(100)-oriented CuHfP2 surface (P4/nmm), 10.6-Å-thick slab by HSE06 hybrid DFT (remark: doubtful: it includes the strain energy of another functional's geometry) → γ_surf 1.46 J/m2
Zr3GaO (Cmcm), neutral vacancy on the gallium sublattice, 30 atoms/cell by MS-PBEl → mean density of states in a window of roughly ±0.4 eV centred on E_F 0.620 states/eV per atom
Ti4Si2CN (P-3m1), neutral antisite nitrogen on the carbon sublattice, 32 atoms/cell by MVS → mean density of states in a window of roughly ±0.4 eV centred on E_F 0.395 states/eV per atom
(110)-oriented CsSnSb surface (C2/m), 8.4-Å-thick slab by GGA-PBEsol → γ_surf 0.30 J/m2
La6AuGa (C2/m), germanium incorporated on the gallium sublattice, 1/4 substitution by GGA-PBEsol → mean density of states in a window of roughly ±0.4 eV centred on E_F 1.201 states/eV per atom
1T'-TaTe2, antimony incorporated on the tellurium sublattice (site 3 of 3), 1/18 substitution by r2SCAN+D3(BJ) → energy of substitution 0.98 eV
Ta3Nb3W4Mo2 (I4/mmm) by BLYP (remark: doubtful: it includes the strain energy of another functional's geometry) → enthalpy of mixing ΔH_mix from the P4/mmm end members Ta3W2Mo and Nb3W2Mo 0.704 meV/atom
TiCoNiCu (P4mm), (110) surface, 6.3 Å film by mBEEF → mean density of states in a window of roughly ±0.2 eV centred on E_F 0.549 states/eV per atom, spin polarization near the Fermi level -15.51 %, highest spin magnetic moment among all atomic sites 1.326 μ_B
Ag2Zn3Ga2 (C2/m), (001) surface, 6.5 Å film by HSE06 hybrid DFT → mean density of states in a window of roughly ±0.2 eV centred on E_F 0.266 states/eV per atom
Ti4C2PSe (P-6m2) by r2SCAN meta-GGA → lattice constant a 3.227 Å, c lattice constant 11.54 Å
Zr2CrTi2Mn (Cmcm) by HSE06 hybrid DFT (remark: doubtful: it relaxed to a cell whose proportions differ from the given one's by over 8%) → calculated band-gap energy 0.00 eV
GaAlAs2 (P-3m1), (11-20) surface, 7.5 Å film by HSE06 hybrid DFT → work function 5.72 eV
Hf3RuZn2 (P4/mmm) by N12 → mean density of states in a window of roughly ±0.2 eV centred on E_F 0.366 states/eV per atom
RbAgS3, (001) slab, slab thickness of about 10 Å, indexed in the ordered cell, S atoms nearest the surface replaced with Te by HSE06 hybrid DFT → CBM depth below vacuum 3.07 eV
(100)-oriented CdTe surface (Pnma), 14.1-Å-thick slab by r2SCAN meta-GGA → calculated E_g^dir 0.959 eV [expt.: bulk CdTe (zincblende, F-43m): band gap 1.49 eV (298 K, direct)]
ilmenite-type ZnGeO3, gold incorporated on the zinc sublattice, 1/8 substitution by HSE06 hybrid DFT (remark: doubtful: it includes the strain energy of another functional's geometry) → energy of substitution 5.56 eV